DFT results

crystal	symmetry	method	result	observed
LaSF	P6₃/mmc	r²SCAN shifted to the HSE06 gap	long-wavelength refractive index 2.25; high-frequency dielectric constant 5.05; optical constant n at 589 nm 2.35; long-wavelength refractive-index anisotropy 0.039; birefringence at 589 nm 0.058; V_d 16	LaSF (tetragonal, PbFCl type, P4/nmm): refractive index 2.06 (least principal value, immersion)
PbHgBr₂	R3̄m	r²SCAN+rVV10 shifted to the HSE06 gap	long-wavelength refractive index 2.28; high-frequency dielectric constant 5.18; optical constant n at 589 nm 2.45; long-wavelength refractive-index anisotropy 0.000; birefringence at 589 nm 0.009; direct-transition absorption onset at α = 1 × 10⁴ cm⁻¹ 2.70 eV	-
BaReO₄F	C2/m	r²SCAN shifted to the HSE06 gap	long-wavelength refractive index 1.73; high-frequency dielectric constant 2.98; optical constant n at 589 nm 1.76; long-wavelength refractive-index anisotropy 0.028; birefringence at 589 nm 0.029; V_d 32	-
K₆CuSi₂O₈	P1̄	r²SCAN shifted to the HSE06 gap	long-wavelength refractive index 1.57; high-frequency dielectric constant 2.45; optical constant n at 589 nm 1.58; long-wavelength refractive-index anisotropy 0.072; birefringence at 589 nm 0.084; V_d 45	-
Pu(BF4)3	P63/m	r²SCAN shifted to the HSE06 gap	long-wavelength refractive index 1.39; high-frequency dielectric constant 1.93; optical constant n at 589 nm 1.39; long-wavelength refractive-index anisotropy 0.004; birefringence at 589 nm 0.004; V_d 110	-
Co3TiO8	P63mc	r²SCAN+U shifted to the HSE06 gap	long-wavelength refractive index 2.79; high-frequency dielectric constant 7.79; optical constant n at 589 nm 3.13; long-wavelength refractive-index anisotropy 0.175; birefringence at 589 nm 0.193; direct-transition absorption onset at α = 1 × 10⁴ cm⁻¹ 2.57 eV	-
RbEuZrF₇	Cmcm	r²SCAN shifted to the HSE06 gap	long-wavelength refractive index 1.56; high-frequency dielectric constant 2.42; optical constant n at 589 nm 1.69; long-wavelength refractive-index anisotropy 0.128; birefringence at 589 nm 0.320; direct-transition absorption onset at α = 1 × 10⁴ cm⁻¹ 2.53 eV	-
Tl2Cu3FeTe4	C222	r²SCAN+rVV10 shifted to the HSE06 gap	long-wavelength refractive index 4.02; high-frequency dielectric constant 16.2; optical constant n at 589 nm 3.10; long-wavelength refractive-index anisotropy 0.351; birefringence at 589 nm 0.783; direct-transition absorption onset at α = 1 × 10⁴ cm⁻¹ 0.90 eV	-
Cs₃CaSn₂F₉	P3̄m1	r²SCAN shifted to the HSE06 gap	long-wavelength refractive index 1.70; high-frequency dielectric constant 2.88; optical constant n at 589 nm 1.74; long-wavelength refractive-index anisotropy 0.003; birefringence at 589 nm 0.004; V_d 21	-
Cs₂KBO₃	C2	r²SCAN shifted to the HSE06 gap	long-wavelength refractive index 1.66; high-frequency dielectric constant 2.76; optical constant n at 589 nm 1.68; long-wavelength refractive-index anisotropy 0.019; birefringence at 589 nm 0.022; V_d 41	-
MgSnSi₂O₆	C2/c	r²SCAN shifted to the HSE06 gap	long-wavelength refractive index 1.79; high-frequency dielectric constant 3.20; optical constant n at 589 nm 1.83; long-wavelength refractive-index anisotropy 0.068; birefringence at 589 nm 0.081; V_d 26	-
FrBiO₃	R3̄	r²SCAN shifted to the HSE06 gap	long-wavelength refractive index 1.98; high-frequency dielectric constant 3.92; optical constant n at 589 nm 2.11; long-wavelength refractive-index anisotropy 0.051; birefringence at 589 nm 0.084; direct-transition absorption onset at α = 1 × 10⁴ cm⁻¹ 2.63 eV	-